Computed values

We ran HSE on a Si dangling bond (backed by three O) with added F near the interface of SiO2 on Si(001) (model 4) (a-SiO2 side of interface 1, d = 3.8 Å) (remark: one site in one model) and found that its net spin moment (charge state 0) is 0.00 μB, its length of the F atom's shortest bond, to Si (charge state 0) is 1.568 Å and its intrinsic atomic orbital (IAO) charge of the F atom (charge state 0) is -0.53 e.
We ran HSE on interstitial C near the SiO2/4H-SiC interfaces on both polar faces (Δz = 0.5 Å into 4H-SiC from interface 1 (SiO2 on the (0001) Si face), bonded to 2 C + 1 Si when q = +2 and to 1 C + 3 Si when q = -2) (remark: one site in one model) and found that its net spin moment (charge state 0) is 2 μB, its length of the C atom's shortest bond, to C (charge state 0) is 1.398 Å, its intrinsic atomic orbital (IAO) charge of the C atom (charge state 0) is -0.62 e and its largest Hirshfeld spin of one atom, on C (charge state 0) is 0.60 μB.
When V_O–2H complex near the interface of a-SiO2 on a-InGaZnO4 (a-InGaZnO4 side of interface 1, d = 2.2 Å) is calculated with HSE (remark: one site in one model; the passivant doesn't stay bonded at the defect), the net spin moment (charge state +3) is 1 μB and the largest Hirshfeld spin of one atom, on Ga (charge state +3) is 0.34 μB.
We ran HSE on defect complex of an oxygen vacancy and an added fluorine atom near the a-Al2O3/a-InGaZnO4 heterointerface (a-InGaZnO4 side of interface 1, d = 2.4 Å) (remark: one site in one model) and found that its net spin moment (charge state +1) is 0.00 μB, its length of the F atom's shortest bond, to Ga (charge state +1) is 1.906 Å and its intrinsic atomic orbital (IAO) charge of the F atom (charge state +1) is -0.58 e.